Simulation summary

Ti₂GaC(0001) (P6₃/mmc)/TaN(100) (Fm-3m) junction; r2SCAN+rVV10; W_sep: 3.98 J m-2; smallest cross-interface atomic separation: 2.07 Å; interfacial contact potential: 1.73 eV
PdSi(101) (Pnma)/BaTiO₃(11-20) (R3m) junction; r2SCAN+rVV10; smallest cross-interface atomic separation: 1.67 Å; interface dipole Δ: 1.26 eV
Ti₃Ta on top of a-ZrO₂; DFT (r2SCAN) (remark: a learned potential made the glass; this method failed a lab check: effective work function on HfO₂); effective metal work function: 3.77 eV
Zr₄MnCu (P4/mmm); DFT (r2SCAN); E_f: -0.06 eV/atom
cadmium polonide (F-43m); r2SCAN+rVV10; exothermicity of the reaction with Mg(s): 0.86 eV per Mg atom; relative mass increase Δm/m0 for the first Mg uptake step: 7.6 %
PrOCl(001) (P4/nmm)/SiC₂N₄(100) (Pn-3m) junction; r2SCAN+rVV10; W_sep: 0.133 J m-2; smallest cross-interface atomic separation: 2.12 Å; interface dipole Δ: -0.0636 eV
Nb on InP(110); DFT (r2SCAN); interfacial energy σ: -0.336 J m-2
Ag(110) (Fm-3m)/CaPtO₃(010) (Cmcm) junction, lattice match 3; r2SCAN+rVV10; smallest cross-interface atomic separation: 2.16 Å; interface dipole Δ: -3.12 eV